First-principles data

When K₄NaZn₃F₁₂ in No. 229 is calculated with DFT (r2SCAN), the plasma frequency is 1.09 eV, the rms Fermi velocity is 1.38 ×10⁵ m/s, the resistivity times mean free path is 60.0 ×10⁻¹⁶ Ω m² and the spin polarisation of current is -100 %.
We ran DFT (r2SCAN) on FeCo₆Ga in No. 187 and found that its mean Bader basin volume (Fe) is 10.7 Å³, its mean Bader basin volume (Co) is 11.2 Å³ and its mean Bader basin volume (Ga) is 11.8 Å³.